compound; symmetry; system; method; remark; activation energy of diffusion at a fixed vacancy concentration [eV]
TaN (tantalum nitride); P6̄m2, #187; Be diffusion by exchange with a vacancy, N-site substitutional–vacancy pair, vacancy also on the N site; r²SCAN; "this method missed its lab check; may not be converged with the cell's size"; 3.03
TaC (tantalum carbide); Fm3̄m, #225; Rh diffusion by exchange with a vacancy, Ta-site substitutional–vacancy pair, vacancy also on the Ta site; optB86b-vdW on r2SCAN geometries; the same calculation in r2SCAN missed its lab check; 4.38
MoSi₂ (molybdenum silicide); I4/mmm, #139; Nb diffusion by exchange with a vacancy, Mo-site substitutional–vacancy pair, vacancy also on the Mo site; optB86b-vdW on r2SCAN geometries; "the same calculation in r2SCAN missed its lab check; may not be converged with the cell's size; a structure wasn't relaxed in its final electronic state; an upper bound"; 5.91
TiN (titanium nitride); Fm3̄m, #225; K diffusion by exchange with a vacancy, Ti-site substitutional–vacancy pair, vacancy also on the Ti site; optB86b-vdW on r2SCAN geometries; the same calculation in r2SCAN missed its lab check; 3.60
IrSi; Pnma; Fe migration by the vacancy mechanism, on Ir's site, paired with a vacancy of Ir, axes b < a < c; RPBE on r2SCAN geometries; "the same calculation in r2SCAN missed its lab check; an upper bound"; 2.57
TiSi₂ (titanium silicide); Cmcm, #63; Ca diffusion by exchange with a vacancy, Si-site substitution plus Si vacancy, a < c < b cell convention; optB86b-vdW on r2SCAN geometries; the same calculation in r2SCAN missed its lab check; 0.34
Mo3Al; Pm-3n; Pd migration by the vacancy mechanism, on Mo's site, paired with a vacancy of Mo; PBEsol on r2SCAN geometries; "the same calculation in r2SCAN missed its lab check; an upper bound"; 2.42
intermetallic RuTi; Pm3̄m, #221; Sb diffusion by exchange with a vacancy, Ti-site substitutional–vacancy pair, vacancy also on the Ti site; PBEsol on r2SCAN geometries; the same calculation in r2SCAN missed its lab check; 2.51
NiSi (nickel silicide); Pnma, #62; Os diffusion by exchange with a vacancy, Ni-site species + V_Ni pair, cell setting with b < a < c; optB86b-vdW on r2SCAN geometries; the same calculation in r2SCAN missed its lab check; 2.94
VN; P-6m2; Si migration by the vacancy mechanism, on V's site, paired with a vacancy of V; optB86b-vdW on r2SCAN geometries; "the same calculation in r2SCAN missed its lab check; a structure wasn't relaxed in its final electronic state"; 2.07
V₂N (vanadium nitride); P3̄1m, #162; Bi diffusion by exchange with a vacancy, replacing vanadium, with a vanadium-site vacancy as its partner; RPBE on r2SCAN geometries; the same calculation in r2SCAN missed its lab check; 0.72
NbB₂ (niobium boride); P6/mmm, #191; Pt diffusion by exchange with a vacancy, Nb-site substitutional–vacancy pair, vacancy also on the Nb site; optB86b-vdW on r2SCAN geometries; the same calculation in r2SCAN missed its lab check; 4.44
NiSi₂ (nickel silicide); Fm3̄m, #225; Sc diffusion by exchange with a vacancy, from substitutional Sc on the Ni sublattice plus an Ni vacancy, the most stable pair having Sc on an Si site; RPBE on r2SCAN geometries; "the same calculation in r2SCAN missed its lab check; an upper bound"; 1.37
intermetallic RuAl; Pm3̄m, #221; Cd diffusion by exchange with a vacancy, Ru-site substitutional–vacancy pair, vacancy also on the Ru site; optB86b-vdW on r2SCAN geometries; "the same calculation in r2SCAN missed its lab check; an upper bound"; 2.12
NbSi₂ (niobium silicide); P6₂22, #180; Os diffusion by exchange with a vacancy, Nb-site substitutional–vacancy pair, vacancy also on the Nb site; RPBE on r2SCAN geometries; "the same calculation in r2SCAN missed its lab check; an upper bound"; 4.55
V₂AlC (vanadium aluminum carbide); P6₃/mmc, #194; Ag diffusion by exchange with a vacancy, Al-site substitutional–vacancy pair, vacancy also on the Al site; RPBE on r2SCAN geometries; the same calculation in r2SCAN missed its lab check; 0.79
intermetallic RhAl; Pm3̄m, #221; Bi diffusion by exchange with a vacancy, Rh-site substitutional–vacancy pair, vacancy also on the Rh site; r²SCAN; "this method missed its lab check; may not be converged with the cell's size; an upper bound"; 3.01
intermetallic ScAl; Pm3̄m, #221; Cd diffusion by exchange with a vacancy, Al-site substitutional–vacancy pair, vacancy also on the Al site; r²SCAN; "this method missed its lab check; the whole cell distorts, so it may depend on the cell's size; an upper bound"; 2.77
Mo₃Si (molybdenum silicide); Pm3̄n, #223; Ag diffusion by exchange with a vacancy, Mo-site substitutional–vacancy pair, vacancy also on the Mo site; r²SCAN; "this method missed its lab check; an upper bound"; 1.90
Ti₂N (titanium nitride); P4₂/mnm, #136; La diffusion by exchange with a vacancy, Ti-site substitutional–vacancy pair, vacancy also on the Ti site; r²SCAN; this method missed its lab check; 1.67
HfC; Fm-3m; Ag migration by the vacancy mechanism, on C's site, paired with a vacancy of C; optB86b-vdW on r2SCAN geometries; the same calculation in r2SCAN missed its lab check; 3.63
NbN; P-6m2; Be migration by the vacancy mechanism, on N's site, paired with a vacancy of N; optB86b-vdW on r2SCAN geometries; the same calculation in r2SCAN missed its lab check; 2.63
MoP (molybdenum phosphide); P6̄m2, #187; Be diffusion by exchange with a vacancy, Mo-site substitutional–vacancy pair, vacancy also on the Mo site; optB86b-vdW on r2SCAN geometries; "the same calculation in r2SCAN missed its lab check; a structure wasn't relaxed in its final electronic state; an upper bound"; 3.58
NbC (niobium carbide); Fm3̄m, #225; Zr diffusion by exchange with a vacancy, Nb-site substitutional–vacancy pair, vacancy also on the Nb site; r²SCAN; this method missed its lab check; 4.99